Simulation summary

At the r2SCAN0 level, C6H18Cr2N12 [R-3] (+0.8% [1-100] uniaxial strain) shows a largest atomic spin magnetic moment of 2.741 Bohr magnetons. In experiments on MnS2 (Pa-3), the ordered moment is 5 μB (for Mn, 4.2 K). At the hybrid DFT (HSE06) level, manganese disulphide [P6_3mc] (two-up, two-down spin sequence) shows a largest atomic spin magnetic moment of 3.385 Bohr magnetons. According to hybrid DFT (HSE06), MgVO3 [Cmcm] has a largest atomic spin magnetic moment of 1.027 Bohr magnetons. At the hybrid DFT (HSE06) level, Mn5Te4 [I4/m] (ferromagnetic configuration) shows a largest atomic spin magnetic moment of 4.408 Bohr magnetons. According to DFT (PBEsol), Ba6Ni5O15 [R32] (+2% biaxial strain in the (10-10) plane) has a largest atomic spin magnetic moment of 1.475 Bohr magnetons, an E(ε) − E(0) of 6.546 meV per atom and a mean in-plane stress σ_∥ (positive = tensile) of 3.978 GPa. At the SCAN level, ZrNiO3 [R-3] shows a largest atomic spin magnetic moment of 1.690 Bohr magnetons. According to DFT (r2SCAN), GaCoRbF6 [P-31c] has a largest atomic spin magnetic moment of 2.692 Bohr magnetons and a total energy with respect to the P312-ordered phase of -0.032 meV per atom. According to DFT (r2SCAN), MgV2P2O10 [C2/m] has a largest atomic spin magnetic moment of 1.042 Bohr magnetons. According to DFT (LDA), MnH2 [I4/mmm] (remark: not the ground state) has a largest atomic spin magnetic moment of 2.419 Bohr magnetons. At the rev-vdW-DF2 level, ordered VS0.5Se1.5 [Pmn2_1] (-1.5% isotropic strain within the (001) plane) shows a largest atomic spin magnetic moment of 0.000 Bohr magnetons, an E(ε) − E(0) of 4.520 meV per atom and a mean in-plane stress σ_∥ (positive = tensile) of -2.145 GPa. According to DFT (r2SCAN), CuCoP2O7 [C2] (at 16 GPa) has a largest atomic spin magnetic moment of 2.760 Bohr magnetons. According to hybrid DFT (HSE06), CoAg2SiTe4 [I-42m] (+0.8% isotropic strain within the (001) plane) has a largest atomic spin magnetic moment of 2.507 Bohr magnetons. According to PBEsol+U, MnRb2Cl6 [Fm-3m] (spin-parallel state) has a largest atomic spin magnetic moment of 3.524 Bohr magnetons. According to hybrid DFT (HSE06), TiInTlKCl6 [R3] (+2% isotropic strain within the (11-20) plane) has a largest atomic spin magnetic moment of 0.876 Bohr magnetons, an E(ε) − E(0) of 0.195 meV per atom and a mean in-plane stress σ_∥ (positive = tensile) of 0.299 GPa. At the HSE06+D3 level, C16H28CuN2O2 [C2/c] (-1.5% isotropic strain within the (100) plane) shows a largest atomic spin magnetic moment of 0.692 Bohr magnetons. According to hybrid DFT (HSE06), MnB2SiO6 [R-3] has a largest atomic spin magnetic moment of 4.631 Bohr magnetons. At the hybrid DFT (HSE06) level, CuGaInO4 [R3m] shows a largest atomic spin magnetic moment of 0.784 Bohr magnetons. According to DFT (r2SCAN), VGa2O4 [Imma] (remark: doubtful: two programs disagree under PBEsol) has a largest atomic spin magnetic moment of 2.496 Bohr magnetons. Measurements on La2NiO4 (phase not stated) find an ordered moment of 1.68 μB (for Ni, neutron diffraction). At the GAM level, La2NiO4 [I4/mmm] shows a largest atomic spin magnetic moment of 1.269 Bohr magnetons. According to hybrid DFT (HSE06), CoBaSe2O8 [R-3] (collinear up-up-down state) has a largest atomic spin magnetic moment of 2.729 Bohr magnetons and a ΔE with respect to the parallel-spin start of 1.398 meV per Co atom. According to PBEsol+U+SOC, uranous-uranic oxide [Cmmm] (Cmmm symmetry prior to relaxation) (remark: doubtful: the cells may be in different spin or electronic states, so their differences needn't come from the stated change) has a largest atomic spin magnetic moment of 0.672 Bohr magnetons and a magnitude of the largest atomic orbital magnetic moment of 1.080 Bohr magnetons. According to WC, Hg2Mn2MgTe5 [Cm] (at the lattice parameters of MgCd2Hg2Te5) has a largest atomic spin magnetic moment of 4.546 Bohr magnetons. According to hybrid DFT (HSE06), RuAuF6 [R-3] has a largest atomic spin magnetic moment of 2.104 Bohr magnetons. At the DD-RSH-CAM level, ReCaF6 [R-3m] shows a largest atomic spin magnetic moment of 1.879 Bohr magnetons. Experiment gives CuFeO2 (delafosite, R-3m) an ordered moment of 4.4 μB (for Fe). According to MN15-L, CuFeO2 [P63/mmc] (spins up-down-up-down) has a largest atomic spin magnetic moment of 1.156 Bohr magnetons. According to DFT (r2SCAN), AlCr2YO6 [R3] (R3 atomic arrangement with 50% mixed pairs) (remark: not the ground state) has a largest atomic spin magnetic moment of 2.605 Bohr magnetons and an E − E(R3 order, 100% unlike pairs) of -10.99 meV per atom. At the HSE12s level, nickel(II) perrhenate [P-3] (spin-parallel state) shows a largest atomic spin magnetic moment of 1.793 Bohr magnetons. At the TM level, Ga2CrTeO8 [Cmmm] shows a largest atomic spin magnetic moment of 1.970 Bohr magnetons. According to B3LYP, rokühnite (H4FeO2Cl2) has a largest atomic spin magnetic moment of 3.637 Bohr magnetons. According to DFT (r2SCAN), TiCo2NiO6 [R3] has a largest atomic spin magnetic moment of 2.777 Bohr magnetons. At the revTPSS level, MnCaNa2P2O8 [P-3m1] shows a largest atomic spin magnetic moment of 4.476 Bohr magnetons. At the M06-SX level, MoGd2O6 [I-42m] shows a largest atomic spin magnetic moment of 6.892 Bohr magnetons.